Computed values

Compound; Space group; Method; Result
TlYGeS4; P21/m; r2SCAN meta-GGA; r2SCAN Eg w/o SOC 2.28 eV
ScCoPtIn intermetallic; F-43m, #216; r2SCAN meta-GGA; "CIELAB lightness 75; CIE a* -5; CIE b* 5; CIE 1976 a,b chroma 7"
Ba2Ru3B5; C2; r2SCAN meta-GGA; "PDOS(EF) of barium 5d orbitals per eV per atom of Ba 0.29; PDOS(EF) of ruthenium 4d orbitals per eV per atom of Ru 0.50; PDOS(EF) of boron 2p orbitals per eV per atom of B 0.17"
La2Rh3Sn5 intermetallic; Cmc21, #36; r2SCAN meta-GGA; DOS at the Fermi level (SOC included) 0.51 per eV per atom
ZrAuZn3 intermetallic; P21/m, #11; r2SCAN meta-GGA; "reflectance trough wavelength 540 nm; R at the reflectance dip 47 %"
Ti4Co3Ir intermetallic; R-3m, #166; r2SCAN meta-GGA; "logarithmic volume derivative of the magnetic moment 1.84; B 181 GPa"
cerium manganese tin oxide (CeMn2SnO6); R3, #146; r²SCAN+U; "average Ce Bader charge 2.39 e; average Mn Bader charge 1.52 e; average Sn Bader charge 2.55 e; average O Bader charge -1.33 e"
barium praseodymium cobalt oxide (Ba2Pr2Co4O11); P2/m, #10; r²SCAN+U; "PDOS(EF) of barium 5d orbitals per eV per atom of Ba 0.003; PDOS(EF) of praseodymium 5d orbitals per eV per atom of Pr 0.008; PDOS(EF) of cobalt 3d orbitals per eV per atom of Co 0.17; PDOS(EF) of oxygen 2p orbitals per eV per atom of O 0.11"